We ran r2SCAN+rVV10 on CsNbB2O6 (Pmn21) and found that its mass density is 3.94 g/cm3, its decomposition energy ΔEd (compound minus competing phases) is -5 meV per atom and its atomisation energy per atom is 6.47 eV atom⁻¹.
We ran r²SCAN on Sn4O(PO4)2 (I-4) and found that its E_form is -1.84 eV atom⁻¹.